DFT results

compound  space group  system  functional  remark  result
hydrogen-terminated silicon (111) with one Si-H bond per top-layer atom  -  etch step (*Si)GeBr3 + HF(g) + H2O(g) → *SiH + GeBr3F(g) + H2O(g) (HF breaking the last Ge-Si back bond, with H2O as the proton's relay), A_cell = 1.15 nm²  HSE06-D3(BJ)//r²SCAN+rVV10  r2SCAN+rVV10 missed its lab check on barriers  activation energy from the adsorbed state 3.05 eV; barrier height relative to the separated reactants 2.26 eV; E_a,rev (from adsorbed products) 2.20 eV
a-SiO2 surface model carrying 1.4 free OH per square nanometre  -  one impact of a neutral 50 eV Ar atom, incident at 30° from the normal, on a line that passes 1.84 Å from O 1.0 Å below the top and 1.53 Å from O 2.8 Å below the top, slab at 0 K, depths below the host's highest atom, negative above it  r²SCAN molecular dynamics  one trajectory, not a mean; a learned potential made the glass  distance from the projectile to the nearest atom at 26.4 fs 2.17 Å; distance from the projectile to the nearest atom at 30.8 fs 2.04 Å; distance from the projectile to the nearest atom at 48.3 fs 2.12 Å; distance from the projectile to the nearest atom at 69.2 fs 2.03 Å; distance from the projectile to the nearest atom at 80.6 fs 1.63 Å; distance from the projectile to the nearest atom at 93.1 fs 2.33 Å
perovskite SrTiO3:Zr (1 Zr_Ti per 4 f.u.)  -  pseudomorphic (001) layer, equibiaxial strain +1%, crystal symmetry P1, pseudocubic axis convention a ≤ b  PBEsol on r²SCAN+rVV10 geometries  not checked against measurements; for one orientation of the dopants  mean Sr Born charge Z* parallel to a 2.54 e; ⟨Z*_bb⟩ of Sr 2.54 e; average Born effective charge of Sr along the c axis 2.54 e; mean Zr Born charge Z* parallel to a 6.45 e; ⟨Z*_bb⟩ of Zr 6.45 e; average Born effective charge of Zr along the c axis 6.56 e
NbS (niobium monosulfide)  P-6m2  single-crystalline, (10-10) top surface, in-plane current with I ⟂ [-12-10], specularity parameter p = 0 at all surfaces  r²SCAN + a Boltzmann size-effect model  not checked against measurements; its bulk resistivity comes from a calculation that missed its lab check  line resistivity at 295 K (5 nm CD, aspect ratio 1) 22.3 uOhm cm; line resistivity at 295 K (10 nm CD, aspect ratio 1) 17.4 uOhm cm; line resistivity at 295 K (20 nm CD, aspect ratio 1) 15.1 uOhm cm
bulk LaCl3  P63/m  etch reaction LaCl3(s) + 3 Hacac(g) → La(acac)3(g) + 3 HCl(g)  r²SCAN+rVV10  -  overall reaction energy, normalized per atom removed 2.70 eV
Al-doped polar orthorhombic HfO2 (Pca2₁) with Al on 6.25% of cation sites and charge-compensating vacancies on 1.56% of O sites  -  film orientation (111), biaxial strain 0%, one Hf30Al2O63 SQS, switching path: uniform, polar ↔ spacer layer swap  r²SCAN  not checked against measurements  ΔE between final and initial polarization states, E_final − E_initial, with dopants kept on their original sites 21.3 meV per formula unit; P_s = ΔP/2 along the c axis 40.5 μC/cm2
AlN  P63mc  ordered alloy with Ca on 1 of 8 Al sites, wurtzite structure, neutral Al7CaN8 cell of symmetry Cm, in shear on (10-10) along [-12-10], other stresses relaxed  r²SCAN  the cell distorts with no load, and only one orientation of that was followed  total magnetization per 16-atom cell under 17.5% shear strain 1 Bohr magnetons; total magnetization per 16-atom cell under 21% shear strain 1 Bohr magnetons; total magnetization per 16-atom cell under 21.9% shear strain 1 Bohr magnetons; total magnetization per 16-atom cell under 22.8% shear strain 1 Bohr magnetons; total magnetization per 16-atom cell under 24.5% shear strain 1 Bohr magnetons
clean (-111)-oriented monoclinic HfO2 surface  -  Zr atom (bonded to 4 Cl, and to 2 O of the surface) of intact adsorbed ZrCl4, coverage 0.76 × 10¹⁴ cm⁻²  PBEsol ΔSCF on r²SCAN+rVV10 geometries  not checked against measurements; partly dissociated, with a bond stretched by over 18%; less sure for a transition metal in a compound  Zr 3d5/2 BE shift from Zr with 4 bonded Cl neighbors in ZrCl4 vapor -1.84 eV
wurtzite-phase GaN(0001) layer between two gold (111) contacts held at the same potential  -  8 cation layers, fcc gold pseudomorphic to the film, single ferroelectric domain, abrupt junctions  r²SCAN+rVV10  not checked against measurements  out-of-plane electric field in the film (negative when opposite to the polarization) -4.5 MV/cm
clean Mo(110)  -  inhibitor layer of p-toluidine (bound by toluidine → C7H8N* + ½ H2), in-plane cell area 1.54 nm²  RPBE//r²SCAN+rVV10  r2SCAN+rVV10 missed its lab check on layers' densities and losses  saturation coverage, until sites run out or further molecules gain over 2.0 eV less than the first 2.0 molecules per nm²
isolated neutral Li–Mg diatomic system  -  lowest-lying state found, central collision (b = 0), energy in the centre-of-mass frame  scalar-relativistic MP2  not checked against measurements  apsis of the collision at 1000 eV 0.1891 Å; apsis of the collision at 3000 eV 0.0980 Å
one H substituting for O in amorphous In-Ga-Zn oxide (In:Ga:Zn = 1:1:2)  -  charge state 0, H–Zn bond 1.80 Å, H–In bonds 1.87 and 2.38 Å, shortest H–O distance 2.63 Å  r²SCAN  a learned potential made the glass  Bader charge on H -0.43 e
InGaZnO4 in the amorphous state  -  In atom (bonded to 5 O; to 6 O without the defect; 2.51 Å from the defect) at an O vacancy (charge +2; the missing O was bonded to 3 In and 1 Zn; nearest metals In at 2.2 Å, In at 2.4 Å, Zn at 2.5 Å, In at 2.5 Å and Zn at 3.1 Å)  r²SCAN  not checked against measurements; a learned potential made the glass; without the cell's charged background, about 0.2 eV higher per unit of positive charge; with the core hole its sign may differ  In 1s binding energy shift without final-state effects, relative to the In average in the defect-free film 0.43 eV; In 1s BE shift (initial state only, same atom, defective minus pristine) 0.75 eV
C6* chain scission to 2 CCC* over Si-terminated Mo3Si(110)  -  chain-C6: a chain of bare carbon atoms  rev-vdW-DF2  this method missed its lab check; a much lower path may exist  barrier height from the adsorbed reactant to the transition state 2.21 eV
CH3NCH/Cu(111) adsorption system  -  -  rev-vdW-DF2  this method missed its lab check  ΔE_f (vs. CH4(g), NH3(g), H2(g)) 2.90 eV
gaseous CoCl2(tmeda)⁻  -  triplet, anion of: dichloro(tetramethylethylenediamine)cobalt  ωB97X-D3(BJ)  -  distance between the central Co atom and a coordinating Cl atom 2.347 Å; distance between the central Co atom and a coordinating N atom 2.238 Å; Cl–Co–Cl angle 149 °; smallest Cl–Co–N bond angle 101 °; ∠(Cl–Co–N)_max 102 °; N–Co–N angle 84 °